A neutral Pt vacancy (next to 8 Ni and 4 Pt) in NiPt [C2/m] (32-atom cell, Ni-rich) was studied in DFT (r2SCAN), where its energy of formation equals 1.58 eV. Within hybrid DFT (HSE06), a neutral C-on-Mo antisite in Ta2MoSi2C5 [P3m1] (40-atom cell, from the pure elements) (remark: doubtful: it includes the strain energy of another functional's geometry) is found to have an energy of formation of 2.33 eV. Within hybrid DFT (HSE06), a neutral interstitial H atom (H_i) in Sr2Au6AgZn [C2/m, No. 12] (30-atom cell, from the pure elements) (remark: doubtful: it includes the strain energy of another functional's geometry) is found to have an energy of formation of 0.36 eV. Within hybrid DFT (HSE06), a neutral O vacancy (site 1 of 3) in AgInSe2O8 [C2/m] (36-atom cell, from the pure elements) is found to have an energy of formation of 1.01 eV. Within PET-MAD-S 1.6 (machine-learned potential), a neutral Au-on-Mg antisite defect (Au_Mg) in MgAu2Bi [P4/mmm, No. 123] (32-atom cell, from the pure elements) is found to have an energy of formation of 1.39 eV. Neutral interstitial Cl (Cl_i) in ordered CsCl0.25I0.75 [Cmmm, No. 65] (32-atom cell, from the pure elements) was studied in hybrid DFT (HSE06) (remark: doubtful: it includes the strain energy of another functional's geometry), where its energy of formation equals 0.39 eV. A neutral Sb vacancy defect (Vac_Sb) (site 2 of 3) in Ba2Sn2Sb3 [P-1, No. 2] (28-atom cell, from the pure elements) was studied in hybrid DFT (HSE06) (remark: doubtful: it includes the strain energy of another functional's geometry), where its energy of formation equals 0.30 eV. A neutral Ag vacancy (site 2 of 4) in Ag9In2Bi [P4/mmm] (24-atom cell, from the pure elements) was studied in r²SCAN+D4, where its energy of formation equals 0.71 eV.